Simulation summary

Task: estimate the DFT (r2SCAN) result for Sr₂AuF₆ [Cmce, no. 64].
Answer: sizes of spin moments (with spin-orbit coupling, Au) 0.57 μB

Q: What does r²SCAN+rVV10 give for Cs2PuCl6 [P-3m1]?
A: The sizes of spin moments (with spin-orbit coupling, Pu) is 3.66 μB and the net spin moment (with spin-orbit coupling) is 3.84 μB per formula unit.